rhombohedral LaNiPtAl (R3m, rhombohedral) by r2SCAN meta-GGA → 5d orbital population per Pt atom (occupied states) 9.0, EF-referenced center of mass of the occupied Pt 5d partial DOS -3.92 eV, 3p orbital population per Al atom (occupied states) 2.2, EF-referenced center of mass of the occupied Al 3p partial DOS -3.18 eV
monoclinic SrAsH (P2_1/m, monoclinic) by r2SCAN meta-GGA → 4s orbital population per As atom (occupied states) 1.7, occupied As 4s band center relative to the valence band maximum -10.12 eV, 4p orbital population per As atom (occupied states) 4.5, occupied As 4p band center relative to the valence band maximum -1.93 eV, 1s orbital population per H atom (occupied states) 1.1, occupied H 1s band center relative to the valence band maximum -6.94 eV
orthorhombic KLiMoO4·H2O (Pbca, orthorhombic) by r2SCAN meta-GGA → 3p orbital population per K atom (occupied states) 6.0, occupied K 3p band center relative to the valence band maximum -10.71 eV, 4d orbital population per Mo atom (occupied states) 3.4, occupied Mo 4d band center relative to the valence band maximum -3.05 eV, 2p orbital population per O atom (occupied states) 4.9, occupied O 2p band center relative to the valence band maximum -1.60 eV
tetragonal Y5RuRh4 (P4/mmm, tetragonal) by r2SCAN meta-GGA → 4d orbital population per Y atom (occupied states) 2.0, EF-referenced center of mass of the occupied Y 4d partial DOS -2.31 eV, 4d orbital population per Ru atom (occupied states) 7.5, EF-referenced center of mass of the occupied Ru 4d partial DOS -1.53 eV, 4d orbital population per Rh atom (occupied states) 8.4, EF-referenced center of mass of the occupied Rh 4d partial DOS -2.38 eV
orthorhombic NbRhSe4 (Pmn2_1, orthorhombic) by r2SCAN+rVV10 → 4d orbital population per Rh atom (occupied states) 7.9, occupied Rh 4d band center relative to the valence band maximum -3.29 eV, 4d orbital population per Nb atom (occupied states) 4.0, 4p orbital population per Se atom (occupied states) 4.3, occupied Se 4p band center relative to the valence band maximum -3.29 eV
monoclinic YAg3In2 (C2/m, monoclinic) by r2SCAN meta-GGA → 4d orbital population per Y atom (occupied states) 2.0, EF-referenced center of mass of the occupied Y 4d partial DOS -2.08 eV, 4d orbital population per Ag atom (occupied states) 9.8, EF-referenced center of mass of the occupied Ag 4d partial DOS -5.14 eV, 5s orbital population per In atom (occupied states) 1.2, EF-referenced center of mass of the occupied In 5s partial DOS -6.00 eV
rhombohedral MnCr2GeTe6 (R3, rhombohedral) by r2SCAN+rVV10 → 3d orbital population per Mn atom (occupied states) 5.5, EF-referenced center of mass of the occupied Mn 3d partial DOS -3.53 eV, 3d orbital population per Cr atom (occupied states) 4.9, EF-referenced center of mass of the occupied Cr 3d partial DOS -2.33 eV, 4s orbital population per Ge atom (occupied states) 1.7, EF-referenced center of mass of the occupied Ge 4s partial DOS -7.78 eV
GdMnB4 (Pbam) by r2SCAN meta-GGA → 5d orbital population per Gd atom (occupied states) 2.2, EF-referenced center of mass of the occupied Gd 5d partial DOS -4.09 eV, 4f orbital population per Gd atom (occupied states) 7.1, EF-referenced center of mass of the occupied Gd 4f partial DOS -4.31 eV, 3d orbital population per Mn atom (occupied states) 5.6, EF-referenced center of mass of the occupied Mn 3d partial DOS -2.61 eV